According to PBEsol, monoclinic AgLa<sub>3</sub>O<sub>6</sub> [P2/m] (in the La<sub>3</sub>CuO<sub>6</sub> lattice) has a shear modulus (Hill average) of 57.25 GPa, a Young's modulus (Hill average) of 151.9 GPa, a Poisson's ratio (Hill average) of 0.327, a longitudinal speed of sound in a polycrystal of 5.591 km/s and a transverse speed of sound in a polycrystal of 2.836 km/s.
According to HSE06+D3, hexagonal MoSe<sub>6</sub>W<sub>2</sub> [P-6m2] (P = 2 GPa) has a calculated band gap of 1.38 eV.
At the PBEsol level, monoclinic CuNi<sub>2</sub>Se<sub>4</sub> [C2/m] shows a density of states within about 0.2 eV of the Fermi level of 0.571 states/eV per atom.
At the vdW-DF-cx level, monoclinic HgI<sub>4</sub>Nb [C2/m] (remark: doubtful: it relaxed to a cell whose proportions differ from the given one's by over 8%) shows a density of states within about 0.2 eV of the Fermi level of 0.599 states/eV per atom.
According to r²SCAN, monoclinic CoIr<sub>2</sub>PtSi<sub>4</sub> [Pm] has a formation energy of -0.67 eV/atom.
At the RS-DDH level, KBrF2 [R-3m] shows a calculated smallest direct gap of 6.967 eV.
According to r2SCAN+D3(BJ), monoclinic O<sub>3</sub>Sb<sub>2</sub> [P2<sub>1</sub>/m] has a mean electron effective mass of 1.54 m_e.
At the PBEsol level, Ti3MoCu4 [R-3m] shows a density of states within about 0.2 eV of the Fermi level of 0.993 states/eV per atom.
According to PBEsol, Ga3Al4P6As [R3m] (+2.4% biaxial strain in the (0001) plane) has a volume of 21.4 Å³/atom.
According to PET-OMAD-S (machine-learned potential), tetragonal AgAlMg<sub>2</sub>Te<sub>4</sub> [I-42m] has a formation energy of -0.55 eV/atom.
At the HSE06 level, orthorhombic C<sub>4</sub>NNa<sub>4</sub>P<sub>3</sub> [Amm2] shows a volume of 22.2 Å³/atom.
According to r²SCAN, In3Ga5Sb5As3 [Pmm2] (+1% biaxial strain in the (100) plane) has an energy relative to the unstrained cell of 1.896 meV/atom and a mean in-plane stress, positive in tension of 1.113 GPa.
At the LDA level, monoclinic MoPdSe<sub>4</sub> [P2<sub>1</sub>/c] shows a calculated band gap of 0.00 eV.
According to PBEsol, TaNbTi4Mo2 [P-4m2] has a density of states within about 0.2 eV of the Fermi level of 1.789 states/eV per atom.
According to SevenNet-l3i5 (machine-learned potential), monoclinic Al<sub>3</sub>Cd<sub>2</sub>VZn [C2/m] has a bulk modulus of 99 GPa.
At the MACE-MPA-0 (machine-learned potential) level, trigonal C<sub>3</sub>Ge<sub>3</sub>PbTa<sub>5</sub> [P3m1] (remark: doubtful: it relaxed to a cell whose proportions differ from the given one's by over 8%) shows a formation energy of 0.13 eV/atom.